1. BaSiO3 (Amm2): DFT (PBEsol) G<sub>VRH</sub> 55.09 GPa, Young's modulus (Voigt–Reuss–Hill average) 138.7 GPa, polycrystalline Poisson's ratio ν (Hill average) 0.259, longitudinal wave speed c<sub>L</sub> in a polycrystal 5.605 km/s, isotropic aggregate V<sub>S</sub> 3.197 km/s